Simulation summary

A15 V3Au [Pm-3n], Zn substitutional on Au (Zn_Au), 1 in 8 | PBEsol | D(E) averaged from about 0.4 eV below to about 0.4 eV above E_F 1.336 states/eV per atom
Hf2NiSi2 [P4/mbm], neutral Ni vacancy (V_Ni), 30-atom cell | BEEF-vdW | D(E) averaged from about 0.4 eV below to about 0.4 eV above E_F 0.405 states/eV per atom
Zr2TiCN2 [P3m1], Mo substitutional on Zr (Mo_Zr) (next to 3 C and 3 N), 12.5% Mo | PBEsol | D(E) averaged from about 0.4 eV below to about 0.4 eV above E_F 0.327 states/eV per atom
Ca2RhPt3Si4 [C222], Ge substitutional on Si (Ge_Si) (site 3 of 3), 1 in 12 | HISS | D(E) averaged from about 0.4 eV below to about 0.4 eV above E_F 0.263 states/eV per atom
La2Ni [C2/m], neutral interstitial O (O_i), 30-atom cell | r²SCAN | D(E) averaged from about 0.4 eV below to about 0.4 eV above E_F 1.059 states/eV per atom
rock-salt titanium monocarbide [Fm-3m], Ru substitutional on Ti (Ru_Ti), 1 in 16 | rev-vdW-DF2 | D(E) averaged from about 0.4 eV below to about 0.4 eV above E_F 0.305 states/eV per atom
Pd3CuO6 [R3], neutral Cu vacancy (V_Cu), 40-atom cell | BEEF-vdW | D(E) averaged from about 0.4 eV below to about 0.4 eV above E_F 0.497 states/eV per atom
BaSrAgB2S6 [Cm] | r²SCAN | D(E) averaged from about 0.4 eV below to about 0.4 eV above E_F 0.131 states/eV per atom
YZr3Al8 [R3m], neutral Zr vacancy (V_Zr) (next to 12 Al, 3 Y and 1 Zr), 36-atom cell | HSE06 | D(E) averaged from about 0.4 eV below to about 0.4 eV above E_F 0.250 states/eV per atom
BaSrScTiO6 [F-43m] | PBEsol | D(E) averaged from about 0.4 eV below to about 0.4 eV above E_F 0.610 states/eV per atom | G_H 84.48 GPa | E_Hill 214.2 GPa | highest Γ-point phonon frequency of the simulation cell 756.9 cm⁻¹ | ν_VRH 0.268 | polycrystalline longitudinal elastic wave velocity v_l 7.102 km/s
MgAu5As [P4/mmm], Ni substitutional on Au (Ni_Au) (10-fold site), 1 in 20 | HISS | D(E) averaged from about 0.4 eV below to about 0.4 eV above E_F 0.288 states/eV per atom
ordered Mg0.2Zn0.8Sc [P4/mmm], Ta substitutional on Sc (Ta_Sc) (site 3 of 3), 1 in 20 | r²SCAN | D(E) averaged from about 0.4 eV below to about 0.4 eV above E_F 0.781 states/eV per atom
NbMo3 [P4/mmm], neutral Mo vacancy (V_Mo) (next to 8 Mo), 32-atom cell | HSE06 | D(E) averaged from about 0.4 eV below to about 0.4 eV above E_F 0.549 states/eV per atom
Mg4As3 [I-43d] | HSE06 | D(E) averaged from about 0.4 eV below to about 0.4 eV above E_F 0.465 states/eV per atom
BaCaCuBiO5 [P4mm] | r²SCAN+D3(BJ)-ATM (remark: doubtful) | D(E) averaged from about 0.4 eV below to about 0.4 eV above E_F 0.197 states/eV per atom
NbWSe2Te2 [Cm] | rev-vdW-DF2 | D(E) averaged from about 0.4 eV below to about 0.4 eV above E_F 0.612 states/eV per atom
technetium trichloride [C2/m] | rMS-RPBEl | D(E) averaged from about 0.4 eV below to about 0.4 eV above E_F 0.629 states/eV per atom
Ge9C [Cm], neutral interstitial Ge (Ge_i), 30-atom cell | PBEsol | D(E) averaged from about 0.4 eV below to about 0.4 eV above E_F 0.140 states/eV per atom
CaIn2Bi [P4/mmm], neutral interstitial Ca (Ca_i), 32-atom cell | r²SCAN+D3(BJ) | D(E) averaged from about 0.4 eV below to about 0.4 eV above E_F 0.392 states/eV per atom
ZrSiP2 [Pm] | LDA | D(E) averaged from about 0.4 eV below to about 0.4 eV above E_F 0.109 states/eV per atom
Ru2Al3 [I4/mmm], Li substitutional on Ru (Li_Ru), 5.56% Li | LDA | D(E) averaged from about 0.4 eV below to about 0.4 eV above E_F 0.320 states/eV per atom
HfTa5C6 [P4/mmm] | LDA | D(E) averaged from about 0.4 eV below to about 0.4 eV above E_F 0.301 states/eV per atom
tungsten diarsenide [No. 12], substitutional Br impurity at the As site (6-fold site), 8.33% Br | HSE06 | D(E) averaged from about 0.4 eV below to about 0.4 eV above E_F 0.342 states/eV per atom
hafnium mononitride [P63/mmc], Se substitutional on N (Se_N), 1 in 24 | r²SCAN | D(E) averaged from about 0.4 eV below to about 0.4 eV above E_F 0.247 states/eV per atom